Relaxed structures from a DFT study of these cases:
- HfCl4 adsorbed on a full inhibitor layer of butanethiol (bound by BuSH → C4H9S* + ½ H2; 5.7 per nm²) on Ru(0001), with a quarter layer of O in hcp hollows (2×2)
- the reaction HfCl4 → HfCl3* + Cl* at a full inhibitor layer of butanethiol (bound by BuSH → C4H9S* + ½ H2; 5.7 per nm²) on Ru(0001), with a quarter layer of O in hcp hollows (2×2)
- the reaction [C4H9S]* + HfCl4 → Cl* + [C4H9S]HfCl3 at a full inhibitor layer of butanethiol (bound by BuSH → C4H9S* + ½ H2; 5.7 per nm²) on Ru(0001), with a quarter layer of O in hcp hollows (2×2)
- HfCl4 adsorbed on a full inhibitor layer of butanethiol (bound by BuSH → C4H9S* + ½ H2; 5.7 per nm²), less one molecule per cell, on Ru(0001), with a quarter layer of O in hcp hollows (2×2)
- the reaction HfCl4 → HfCl3* + Cl* at a full inhibitor layer of butanethiol (bound by BuSH → C4H9S* + ½ H2; 5.7 per nm²), less one molecule per cell, on Ru(0001), with a quarter layer of O in hcp hollows (2×2)
- the reaction [C4H9S]* + HfCl4 → Cl* + [C4H9S]HfCl3* at a full inhibitor layer of butanethiol (bound by BuSH → C4H9S* + ½ H2; 5.7 per nm²), less one molecule per cell, on Ru(0001), with a quarter layer of O in hcp hollows (2×2)

They can include metastable forms and reference structures, such as a clean host or a free molecule. Learned potentials proposed many of the starting structures, and made any amorphous part.

A slab (C40H90O7Ru112S10), relaxed in r2SCAN+rVV10 with the first 56 atoms held:
259
Lattice="14.2712 0 0 -7.1356 12.3592 0 0 0 27.5" pbc="T T F"
Ru 4.077 0.589 6
Ru 11.213 0.589 6
Ru -0.51 1.471 6
Ru 6.626 1.471 6
Ru 2.039 2.354 6
Ru 9.174 2.354 6
Ru 4.587 3.237 6
Ru 11.723 3.237 6
Ru 0 4.12 6
Ru 7.136 4.12 6
Ru 2.548 5.003 6
Ru 9.684 5.003 6
Ru -2.039 5.885 6
Ru 5.097 5.885 6
Ru 0.51 6.768 6
Ru 7.645 6.768 6
Ru -4.078 7.651 6
Ru 3.058 7.651 6
Ru -1.529 8.534 6
Ru 5.607 8.534 6
Ru 1.019 9.417 6
Ru 8.155 9.417 6
Ru -3.568 10.299 6
Ru 3.568 10.299 6
Ru -1.019 11.182 6
Ru 6.116 11.182 6
Ru -5.606 12.065 6
Ru 1.529 12.065 6
Ru 5.606 0.294 8.126
Ru 12.742 0.294 8.126
Ru 1.019 1.177 8.126
Ru 8.155 1.177 8.126
Ru 3.568 2.06 8.126
Ru 10.703 2.06 8.126
Ru -1.019 2.943 8.126
Ru 6.116 2.943 8.126
Ru 1.529 3.826 8.126
Ru 8.665 3.826 8.126
Ru 4.078 4.708 8.126
Ru 11.213 4.708 8.126
Ru -0.51 5.591 8.126
Ru 6.626 5.591 8.126
Ru 2.039 6.474 8.126
Ru 9.174 6.474 8.126
Ru -2.549 7.357 8.126
Ru 4.587 7.357 8.126
Ru 0 8.239 8.126
Ru 7.136 8.239 8.126
Ru -4.587 9.122 8.126
Ru 2.548 9.122 8.126
Ru -2.039 10.005 8.126
Ru 5.097 10.005 8.126
Ru 0.51 10.888 8.126
Ru 7.645 10.888 8.126
Ru -4.077 11.771 8.126
Ru 3.058 11.771 8.126
Ru 4.096 0.586 10.227
Ru 11.226 0.602 10.238
Ru 6.654 1.45 10.243
Ru 9.164 2.335 10.235
Ru 4.561 3.231 10.248
Ru 11.739 3.222 10.223
Ru -0.009 4.134 10.233
Ru 7.16 4.141 10.229
Ru 9.669 5.033 10.242
Ru -2.024 5.916 10.218
Ru 5.105 5.87 10.246
Ru -1.497 8.518 10.239
Ru -3.587 10.319 10.236
Ru -0.995 11.209 10.223
Ru 6.118 11.186 10.234
Ru 1.513 12.099 10.25
Ru -0.53 1.485 10.263
Ru 2.054 2.365 10.284
Ru 2.554 4.99 10.256
Ru 7.666 6.746 10.255
Ru 0.501 6.798 10.251
Ru -4.094 7.634 10.25
Ru 3.063 7.664 10.261
Ru 5.595 8.538 10.263
Ru 1.004 9.404 10.255
Ru 8.155 9.431 10.255
Ru 3.585 10.284 10.252
Ru -5.593 12.053 10.286
Ru 5.688 0.225 12.325
Ru 0.996 1.196 12.326
Ru 10.774 2.075 12.295
Ru 6.152 2.909 12.281
Ru 8.628 3.876 12.31
Ru 4.046 4.657 12.307
Ru 11.205 4.714 12.262
Ru 6.725 5.498 12.348
Ru -0.598 5.698 12.312
Ru 1.999 6.497 12.313
Ru -2.484 7.323 12.31
Ru 7.176 8.186 12.313
Ru -4.575 9.175 12.322
Ru 5.053 9.931 12.346
Ru -2.013 9.984 12.265
Ru 0.457 10.971 12.315
Ru 3.027 11.809 12.291
Ru 12.686 0.356 12.384
Ru 3.554 2.126 12.415
Ru -1.09 2.877 12.377
Ru 1.619 3.83 12.388
Ru 4.586 7.397 12.375
Ru 2.629 9.151 12.368
Ru 7.723 10.874 12.402
Ru -4.107 11.701 12.371
Ru 9.143 6.358 12.745
Ru 8.1 1.089 12.779
Ru -0.106 8.19 12.759
O -0.074 4.205 13.422
O 4.145 0.532 13.49
O 9.323 2.506 13.542
O 5.103 5.797 13.468
O 1.105 9.587 13.543
O 6.077 11.135 13.479
O -3.949 7.772 13.551
S -0.479 1.463 14.225
S 4.129 8.813 14.224
S 7.528 7.117 14.339
S -5.095 10.742 14.263
S 6.529 2.005 14.379
S 2.661 3.098 14.383
S 10.331 4.973 14.383
S 0.914 6.708 14.352
S -1.635 9.179 14.409
S 2.163 12.098 14.429
H 3.412 5.292 15.091
H -1.128 11.41 15.153
H 10.213 1.806 15.328
H -0.389 3.587 15.343
H 4.681 4.08 15.282
H 1.907 0.512 15.393
H 11.366 0.473 15.378
H 7.12 4.116 15.396
C 3.619 4.277 15.434
H -1.86 5.636 15.371
H 4.876 10.747 15.426
H 8.44 2.96 15.547
H -3.014 6.965 15.457
H 6.047 9.433 15.514
H 0.209 10.327 15.513
C -0.877 10.418 15.541
C 10.325 0.748 15.574
C 7.361 3.076 15.636
C -2.902 5.889 15.594
H 1.507 8.717 15.581
C 4.989 9.681 15.623
C -4.745 11.926 15.644
H -3.663 12.082 15.609
C -0.764 2.611 15.657
H 9.412 7.743 15.748
H 12.42 2.665 15.767
C 1.558 7.648 15.795
C 8.333 7.879 15.815
H 8.134 8.95 15.756
H 2.609 7.368 15.884
H 1.005 2.102 16.73
H -0.294 7.441 16.848
C -0.072 2.138 16.916
C 3.212 4.097 16.885
H -2.524 10.213 16.923
C -1.427 10.218 16.946
C 9.93 0.461 17.013
C 6.843 2.653 17
H 5.756 2.795 17.047
H 2.13 4.246 16.98
H 11.071 4.332 17.041
C 10.952 5.421 16.98
H 7.862 6.173 17.022
C 0.768 7.244 17.025
C 4.417 9.275 16.962
H 3.35 9.518 16.992
H -6.299 11.272 16.979
C -5.204 11.347 16.966
H 7.004 1.578 17.122
H 9.883 5.61 17.124
C 7.722 7.258 17.058
H 6.637 7.417 17.05
H 4.492 8.19 17.092
H -4.822 10.325 17.07
H 8.875 0.715 17.16
H -0.383 1.118 17.178
H 3.413 3.068 17.209
H 0.853 6.159 17.166
H 2.881 11.746 17.221
H -1.129 9.236 17.326
H 3.761 6.099 17.427
H -1.373 12.263 17.586
H 5.023 4.923 17.713
H 11.84 1.001 17.832
H 10.687 2.315 17.772
H -0.017 4.094 17.795
C 3.941 5.083 17.794
H 0.145 11.417 17.795
C -0.941 11.306 17.898
H 2.063 0.845 18.048
C 10.786 1.247 17.997
H 7.341 4.466 18.045
H -1.466 5.859 17.967
H -2.63 7.162 18.04
H 5.087 11.056 17.972
C -0.362 3.091 18.073
H 8.59 3.242 18.112
C -2.528 6.071 18.106
H 6.191 9.702 18.102
C 5.13 9.97 18.118
H -3.631 12.22 18.14
H -1.445 3.174 18.207
C 7.504 3.39 18.157
H 1.156 9.037 18.157
C -4.725 12.174 18.155
C 1.233 7.95 18.294
H 9.393 7.653 18.358
C 8.309 7.814 18.35
H 8.169 8.899 18.373
H 2.295 7.739 18.457
C 3.499 4.975 19.246
H 1.374 2.648 19.299
H 2.432 5.189 19.345
C 0.285 2.669 19.384
H -0.619 7.798 19.417
C -1.292 11.019 19.352
C 10.42 0.991 19.451
C 6.964 2.93 19.504
C -2.972 5.583 19.479
C 0.434 7.528 19.521
C 4.52 9.603 19.465
H 3.471 9.905 19.514
H -2.363 10.837 19.473
H -6.299 11.548 19.508
C -5.207 11.605 19.483
H 9.377 1.252 19.644
H 7.103 1.853 19.631
H 5.893 3.132 19.582
H 3.667 3.968 19.636
H 11.423 4.499 19.564
H 7.858 6.114 19.622
C 7.676 7.19 19.586
H 6.593 7.338 19.582
H 4.554 8.522 19.627
H -4.823 10.593 19.64
H -0.044 1.669 19.679
H 10.244 5.806 19.655
H 0.478 6.444 19.662
H -0.766 10.132 19.712
H 3.416 12.297 19.708
H 4.042 5.674 19.887
H -1.022 11.853 20.004
H 11.042 1.579 20.13
H 0.028 3.358 20.192
H 7.461 3.432 20.337
H -2.392 6.047 20.28
H 5.048 10.082 20.292
H -4.885 12.22 20.326
H 0.815 7.999 20.43
H 8.069 7.627 20.507

A slab (C40Cl4H90HfO7Ru112S10), relaxed in r2SCAN+rVV10 with the first 56 atoms held:
264
Lattice="14.2712 0 0 -7.1356 12.3592 0 0 0 32.5" pbc="T T F"
Ru 4.077 0.589 6
Ru 11.213 0.589 6
Ru -0.51 1.471 6
Ru 6.626 1.471 6
Ru 2.039 2.354 6
Ru 9.174 2.354 6
Ru 4.587 3.237 6
Ru 11.723 3.237 6
Ru 0 4.12 6
Ru 7.136 4.12 6
Ru 2.548 5.003 6
Ru 9.684 5.003 6
Ru -2.039 5.885 6
Ru 5.097 5.885 6
Ru 0.51 6.768 6
Ru 7.645 6.768 6
Ru -4.078 7.651 6
Ru 3.058 7.651 6
Ru -1.529 8.534 6
Ru 5.607 8.534 6
Ru 1.019 9.417 6
Ru 8.155 9.417 6
Ru -3.568 10.299 6
Ru 3.568 10.299 6
Ru -1.019 11.182 6
Ru 6.116 11.182 6
Ru -5.606 12.065 6
Ru 1.529 12.065 6
Ru 5.606 0.294 8.126
Ru 12.742 0.294 8.126
Ru 1.019 1.177 8.126
Ru 8.155 1.177 8.126
Ru 3.568 2.06 8.126
Ru 10.703 2.06 8.126
Ru -1.019 2.943 8.126
Ru 6.116 2.943 8.126
Ru 1.529 3.826 8.126
Ru 8.665 3.826 8.126
Ru 4.078 4.708 8.126
Ru 11.213 4.708 8.126
Ru -0.51 5.591 8.126
Ru 6.626 5.591 8.126
Ru 2.039 6.474 8.126
Ru 9.174 6.474 8.126
Ru -2.549 7.357 8.126
Ru 4.587 7.357 8.126
Ru 0 8.239 8.126
Ru 7.136 8.239 8.126
Ru -4.587 9.122 8.126
Ru 2.548 9.122 8.126
Ru -2.039 10.005 8.126
Ru 5.097 10.005 8.126
Ru 0.51 10.888 8.126
Ru 7.645 10.888 8.126
Ru -4.077 11.771 8.126
Ru 3.058 11.771 8.126
Ru 6.624 1.461 10.235
Ru 9.185 2.358 10.24
Ru 9.675 5.019 10.225
Ru -2.026 5.909 10.228
Ru 5.091 5.872 10.236
Ru -4.063 7.639 10.221
Ru 3.075 7.644 10.248
Ru -1.509 8.523 10.229
Ru -3.595 10.315 10.241
Ru 3.595 10.273 10.231
Ru -1.007 11.196 10.22
Ru 6.116 11.186 10.247
Ru 1.516 12.077 10.231
Ru 4.082 0.588 10.25
Ru 11.241 0.603 10.26
Ru -0.529 1.478 10.27
Ru 2.047 2.371 10.256
Ru 4.576 3.246 10.255
Ru 11.737 3.219 10.251
Ru -0.007 4.116 10.25
Ru 7.121 4.136 10.252
Ru 2.558 4.982 10.288
Ru 7.651 6.742 10.255
Ru 0.491 6.792 10.26
Ru 5.585 8.532 10.282
Ru 1.017 9.394 10.256
Ru 8.163 9.423 10.274
Ru -5.591 12.043 10.258
Ru -2.041 10.001 12.24
Ru 5.615 0.293 12.313
Ru 8.084 1.132 12.299
Ru 1.047 1.186 12.307
Ru 3.597 2.034 12.293
Ru 6.146 2.943 12.34
Ru 8.633 3.921 12.267
Ru 11.209 4.695 12.3
Ru -0.577 5.661 12.314
Ru 1.995 6.492 12.314
Ru -2.464 7.307 12.331
Ru 7.146 8.23 12.314
Ru 2.598 9.141 12.292
Ru 0.499 10.99 12.295
Ru 3.07 11.76 12.268
Ru 12.726 0.345 12.444
Ru 10.791 2.029 12.399
Ru -1.052 2.87 12.42
Ru 1.623 3.802 12.42
Ru 4.014 4.619 12.399
Ru 6.674 5.558 12.385
Ru 9.102 6.404 12.367
Ru 4.53 7.41 12.404
Ru -4.614 9.175 12.369
Ru 5.044 9.911 12.394
Ru 7.756 10.859 12.359
Ru -4.084 11.798 12.401
Ru -0.055 8.198 12.638
O 9.098 2.443 13.383
O -4.047 7.582 13.445
O -0.031 4.192 13.472
O 5.029 5.844 13.501
O 1.123 9.587 13.498
O 6.163 11.099 13.484
O 4.227 0.665 13.856
S -0.26 1.433 14.231
S 7.621 6.805 14.164
S -1.729 8.906 14.183
S -4.994 10.517 14.249
S 10.58 0.41 14.284
S 0.824 6.804 14.317
S 4.175 8.782 14.283
Cl 0.168 12.286 14.291
S 3.051 3.653 14.386
S 11.06 4.381 14.565
S 6.265 3.275 14.797
H 3.045 5.915 15.142
H 7.235 9.78 15.173
H 8.567 3.625 15.323
H 1.441 8.919 15.331
H -2.418 6.519 15.366
H -2.04 10.862 15.434
H 8.159 1.933 15.477
H -1.173 5.274 15.496
H 6.138 8.254 15.526
H 7.544 11.476 15.522
H 5.198 11.612 15.509
H -1.576 2.812 15.617
H 0.096 3.393 15.565
H 9.127 5.662 15.591
C 7.968 10.471 15.564
Hf 4.612 1.535 15.668
C -0.527 2.514 15.722
C 7.826 2.938 15.728
C 3.142 4.97 15.668
C -2.234 5.482 15.654
C 8.572 6.593 15.737
C 1.373 7.895 15.694
C -1.656 9.891 15.735
H 9.292 7.417 15.754
C 5.204 8.722 15.829
C 4.347 12.239 15.774
H 2.377 7.539 15.891
H 4.167 4.881 16.031
H -0.617 10.01 16.039
H 5.385 9.771 16.058
H 11.856 0.823 16.171
Cl 2.622 0.483 16.404
H -3.567 9.21 16.369
H 1.147 5.089 16.468
H 2.362 11.993 16.592
H -0.529 7.92 16.672
H 3.325 10.54 16.656
C 2.137 4.743 16.787
H 6.891 5.791 16.806
C -2.553 9.239 16.773
C 3.377 11.626 16.785
H 4.731 6.938 16.939
C 0.515 7.777 16.932
H -2.277 8.192 16.909
Cl 6.112 0.274 17.049
H 13.709 0.762 16.962
C -0.236 1.801 17.027
H 2.048 3.671 16.971
C 7.661 6.557 16.95
H 7.134 7.504 17.042
C 4.562 8.015 17.011
H 3.488 8.166 16.987
C -5.841 10.121 16.971
C -2.682 5.182 17.076
H 8.414 9.037 17.116
H -4.82 10.45 17.133
H 0.837 1.772 17.193
C 7.73 3.091 17.235
H 11.547 4.098 17.204
H 10.567 5.533 17.193
H 0.581 6.773 17.342
H 9.877 2.937 17.418
H 7.61 4.134 17.511
H 9 1.436 17.618
H 6.868 2.574 17.64
Cl 4.404 2.879 17.712
H 0.621 9.795 17.713
H 6.499 10.667 17.741
C 8.981 2.499 17.872
H -6.536 11.885 17.927
H 2.428 6.492 18.035
C 0.948 8.788 17.996
H 2.039 8.841 18.011
C 7.548 10.816 18.006
H -2.994 10.935 18.034
H 12.291 2.448 18.127
H -0.8 5.42 18.076
C 2.572 5.413 18.092
H 9 5.376 18.145
H -1.79 6.844 18.121
C -2.532 9.949 18.128
C -0.89 2.45 18.238
H 3.645 5.256 18.207
C -1.831 5.759 18.196
C 8.434 6.303 18.244
C 3.775 12.006 18.212
H 10.96 0.737 18.266
H -0.585 3.496 18.286
H 9.178 7.095 18.381
H 6.133 8.509 18.411
C 5.045 8.559 18.354
H 4.795 9.621 18.4
H -1.498 10.146 18.418
H 4.792 11.659 18.421
H -4.266 8.948 18.961
H 1.793 11.811 19.065
C -3.228 9.149 19.22
C 1.873 4.855 19.322
H 0.793 5.019 19.296
H 6.793 5.411 19.343
H 2.823 10.403 19.329
C 2.818 11.493 19.277
C 9.01 2.661 19.384
H 2.049 3.78 19.398
H -2.744 8.186 19.391
H -0.624 8.367 19.441
C 0.463 8.441 19.397
C 7.789 10.392 19.446
C -0.506 1.752 19.536
C 7.548 6.191 19.476
H 13.389 0.727 19.557
H 0.58 1.708 19.649
C -2.352 5.373 19.574
H 4.665 6.792 19.567
C 4.441 7.859 19.564
H 3.354 7.966 19.589
H 7.775 9.306 19.568
H 9.015 3.714 19.675
H -2.414 4.288 19.685
H 10.916 5.775 19.739
H 7.03 7.124 19.694
H 0.869 7.48 19.721
H 8.129 2.199 19.837
H 9.896 2.195 19.823
H -5.515 10.75 19.8
H 0.771 9.199 20.12
H 7.022 10.807 20.106
H 2.253 5.322 20.234
H -3.224 9.693 20.167
H 3.089 11.874 20.264
H -0.913 2.276 20.404
H -1.706 5.757 20.366
H 8.141 5.933 20.356
H 4.836 8.287 20.488

A slab (C40Cl4H90HfO7Ru112S10), relaxed in r2SCAN+rVV10 with the first 56 atoms held:
264
Lattice="14.2712 0 0 -7.1356 12.3592 0 0 0 32.5" pbc="T T F"
Ru 4.077 0.589 6
Ru 11.213 0.589 6
Ru -0.51 1.471 6
Ru 6.626 1.471 6
Ru 2.039 2.354 6
Ru 9.174 2.354 6
Ru 4.587 3.237 6
Ru 11.723 3.237 6
Ru 0 4.12 6
Ru 7.136 4.12 6
Ru 2.548 5.003 6
Ru 9.684 5.003 6
Ru -2.039 5.885 6
Ru 5.097 5.885 6
Ru 0.51 6.768 6
Ru 7.645 6.768 6
Ru -4.078 7.651 6
Ru 3.058 7.651 6
Ru -1.529 8.534 6
Ru 5.607 8.534 6
Ru 1.019 9.417 6
Ru 8.155 9.417 6
Ru -3.568 10.299 6
Ru 3.568 10.299 6
Ru -1.019 11.182 6
Ru 6.116 11.182 6
Ru -5.606 12.065 6
Ru 1.529 12.065 6
Ru 5.606 0.294 8.126
Ru 12.742 0.294 8.126
Ru 1.019 1.177 8.126
Ru 8.155 1.177 8.126
Ru 3.568 2.06 8.126
Ru 10.703 2.06 8.126
Ru -1.019 2.943 8.126
Ru 6.116 2.943 8.126
Ru 1.529 3.826 8.126
Ru 8.665 3.826 8.126
Ru 4.078 4.708 8.126
Ru 11.213 4.708 8.126
Ru -0.51 5.591 8.126
Ru 6.626 5.591 8.126
Ru 2.039 6.474 8.126
Ru 9.174 6.474 8.126
Ru -2.549 7.357 8.126
Ru 4.587 7.357 8.126
Ru 0 8.239 8.126
Ru 7.136 8.239 8.126
Ru -4.587 9.122 8.126
Ru 2.548 9.122 8.126
Ru -2.039 10.005 8.126
Ru 5.097 10.005 8.126
Ru 0.51 10.888 8.126
Ru 7.645 10.888 8.126
Ru -4.077 11.771 8.126
Ru 3.058 11.771 8.126
Ru 11.257 0.607 10.244
Ru 6.628 1.464 10.239
Ru 9.177 2.357 10.236
Ru 11.757 3.216 10.248
Ru 9.666 5.018 10.214
Ru -2.018 5.912 10.224
Ru 5.095 5.873 10.233
Ru 7.655 6.742 10.249
Ru -4.057 7.645 10.217
Ru 3.083 7.645 10.246
Ru -1.509 8.528 10.231
Ru -3.593 10.315 10.243
Ru 3.596 10.271 10.233
Ru -1.004 11.192 10.226
Ru 6.12 11.201 10.24
Ru 1.505 12.076 10.229
Ru 4.083 0.588 10.253
Ru -0.513 1.492 10.275
Ru 2.047 2.373 10.262
Ru 4.577 3.244 10.26
Ru -0.005 4.106 10.263
Ru 7.125 4.131 10.252
Ru 2.564 4.984 10.293
Ru 0.497 6.798 10.256
Ru 5.594 8.531 10.274
Ru 1.018 9.393 10.26
Ru 8.168 9.426 10.278
Ru -5.593 12.056 10.255
Ru -2.042 10.002 12.249
Ru 3.05 11.753 12.237
Ru 5.597 0.297 12.305
Ru 8.084 1.127 12.316
Ru 1.017 1.204 12.327
Ru 3.601 2.023 12.309
Ru 10.749 2.04 12.326
Ru 6.152 2.941 12.347
Ru 8.639 3.914 12.27
Ru 11.207 4.704 12.255
Ru -0.551 5.659 12.303
Ru 9.126 6.402 12.345
Ru 2.002 6.501 12.317
Ru -2.442 7.295 12.329
Ru 7.157 8.228 12.312
Ru 2.613 9.129 12.298
Ru 0.496 10.997 12.312
Ru 12.667 0.336 12.441
Ru 1.65 3.814 12.434
Ru 4.032 4.626 12.401
Ru 6.688 5.562 12.384
Ru 4.537 7.42 12.384
Ru -4.609 9.184 12.379
Ru 5.077 9.918 12.39
Ru 7.768 10.876 12.36
Ru -4.075 11.809 12.365
Ru -1.104 2.928 12.7
Ru -0.041 8.194 12.664
O 9.116 2.427 13.397
O -4.023 7.58 13.43
O 0.098 4.277 13.538
O 5.05 5.867 13.494
O 1.14 9.591 13.499
O 6.202 11.122 13.482
O 4.274 0.69 13.926
S 7.685 6.777 14.147
S 10.953 0.327 14.163
S -1.724 8.909 14.2
S -0.113 1.483 14.326
S 4.225 8.778 14.283
S -5.067 10.529 14.267
Cl 0.314 12.278 14.331
S 3.115 3.693 14.416
S 11.575 3.885 14.373
S 0.885 6.854 14.368
S 6.293 3.258 14.818
H 3.147 5.971 15.101
H 7.159 9.743 15.241
H 8.598 3.639 15.34
H -2.459 6.101 15.267
H -0.942 5.225 15.423
H 1.492 8.981 15.37
H -1.986 10.891 15.422
H 4.91 10.996 15.442
H 8.2 1.946 15.516
H 9.276 5.579 15.464
H -0.073 3.535 15.61
C -2.021 5.14 15.552
C 8.757 6.525 15.636
H 9.495 7.331 15.601
H 6.187 8.282 15.57
C 7.913 10.433 15.609
H 7.481 11.436 15.575
Hf 4.586 1.559 15.718
C 3.259 5.048 15.663
H 5 6.999 15.684
C 1.447 7.956 15.734
C 5.136 8.08 15.75
C -1.618 9.918 15.733
C 4.397 11.918 15.714
C 0.267 2.523 15.799
C 7.86 2.952 15.755
H 1.348 2.525 15.876
H 2.461 7.626 15.943
H 4.297 4.952 15.989
H -0.576 10.022 16.031
H 12.274 0.26 16.093
H 9.551 0.031 16.443
H -3.533 9.25 16.371
Cl 2.607 0.508 16.548
H 1.303 5.231 16.539
H 2.848 10.713 16.611
H -0.47 7.897 16.701
C 3.247 11.728 16.7
C 2.306 4.91 16.835
H 7.122 5.799 16.823
C -2.518 9.275 16.776
C 7.93 6.532 16.901
H -2.237 8.228 16.903
Cl 6.127 0.299 17.045
H -0.143 0.816 17
C -0.363 1.883 17.017
H 12.818 1.967 16.962
C -2.427 4.717 16.954
H 10.755 4.697 17.007
H 7.445 7.498 16.997
C 0.581 7.822 16.971
C 8.419 10.098 17.004
H -2.104 3.69 17.135
H 2.228 3.862 17.111
H 3.569 8.526 17.138
C 4.646 8.661 17.06
H 8.508 9.018 17.135
H 4.81 9.738 17.07
H -4.861 10.516 17.154
C 7.74 3.116 17.261
H 0.702 6.834 17.406
H 9.884 2.916 17.53
H 7.622 4.16 17.534
H 6.859 2.612 17.642
H 8.96 1.446 17.706
H 0.587 9.857 17.709
Cl 4.436 2.934 17.768
C 8.956 2.509 17.947
H -2.205 6.636 17.888
H 2.725 6.741 17.929
H 6.462 10.405 17.861
H -6.749 11.786 17.924
H 9.269 5.295 18.023
H -0.785 5.626 17.983
C 0.939 8.869 18.024
C -1.875 5.609 18.056
C 2.81 5.661 18.069
C 8.791 6.27 18.132
H 2.025 8.96 18.08
C -2.505 9.97 18.139
C 7.493 10.706 18.057
H -2.982 10.95 18.059
C 3.703 12.03 18.129
H 11.075 0.739 18.185
H 3.874 5.443 18.176
H 5.304 6.955 18.207
H 9.606 7 18.162
C 0.14 2.468 18.33
H -0.022 3.549 18.334
C 5.307 8.044 18.289
H 6.353 8.344 18.319
H 4.647 11.515 18.338
H 1.222 2.318 18.39
H -1.475 10.175 18.434
H -4.234 8.951 18.967
H 1.696 12.084 18.969
C -3.191 9.14 19.216
C 2.68 11.668 19.197
H 1.029 5.391 19.304
H -2.709 8.169 19.349
H 2.567 10.588 19.281
C 2.11 5.238 19.353
H 7.202 5.565 19.434
C 8.021 6.289 19.446
H -0.649 8.278 19.384
C 0.412 8.526 19.411
C -0.535 1.837 19.54
H 12.649 1.951 19.496
C 8.927 2.681 19.458
H 2.29 4.179 19.545
C -2.283 5.167 19.453
C 7.862 10.402 19.5
H -0.323 0.768 19.595
H 10.903 5.181 19.576
H 3.596 8.166 19.626
C 4.644 8.472 19.591
H 8.914 3.734 19.742
H -1.943 4.152 19.662
H 7.592 7.269 19.653
H 7.915 9.33 19.698
H 4.679 9.557 19.713
H 0.939 7.662 19.821
H -5.439 10.834 19.753
H 8.032 2.217 19.88
H 9.799 2.222 19.93
H 0.541 9.36 20.104
H -1.854 5.824 20.214
H 2.486 5.803 20.209
H -3.17 9.654 20.179
H 7.121 10.823 20.184
H 2.985 12.045 20.175
H 8.676 6.038 20.283
H 5.149 8.025 20.45
H -0.188 2.293 20.47
